Calculated properties

* two H sitting in one O vacancy of amorphous In-Ga oxide having In:Ga = 1:5, mean over sites: HSE06 (relaxed in HSE06) (remark: a learned potential made the glass; not checked against measurements) reaction energy per H for filling the vacancy from H2 gas (negative = favorable), charge state 0 when empty and 0 when filled, Fermi level at the CBM 0.06 eV, reaction energy per H for filling the vacancy from H2 gas (negative = favorable), charge state +2 when empty and 0 when filled, Fermi level at the CBM -0.31 eV
* pseudomorphic In0.5Ga0.5As/InP(001), mean line of the regular Ga atoms inside the In0.5Ga0.5As in a stack: HSE06 ΔSCF (remark: one small model of the interface; the alloy is an ordered stand-in) Ga 2p binding energy relative to gas-phase GaCl3 (solid referenced to the In0.5Ga0.5As valence band maximum, gas to the vacuum level) -9.56 eV
* an isolated pair of neutral Be and Lu atoms, lowest electronic state found, relative to the separate atoms: scalar-relativistic Hartree-Fock (remark: not checked against measurements) interaction energy at a separation of 0.45 Å 627.5 eV, interaction energy at a separation of 0.5 Å 458.1 eV, interaction energy at a separation of 0.6 Å 260.5 eV, interaction energy at a separation of 0.7 Å 158.7 eV, interaction energy at a separation of 0.8 Å 100.1 eV, interaction energy at a separation of 0.9 Å 64.08 eV
* ZrO2 (Pca21), In on Zr's site: r2SCAN QTAIM charge of the In atom with the defect in the +1 charge state 2.04 e, QTAIM charge of the In atom with the defect in the -1 charge state 2.03 e